Computed values

formula  symmetry  functional  remark  density of states within about 0.4 eV of the Fermi energy [states/eV per atom]
orthorhombic NbW2MoTe8  #25  rev-vdW-DF2  doubtful: the average over energy may be far from the value at the Fermi level itself, and can even change the other way  0.389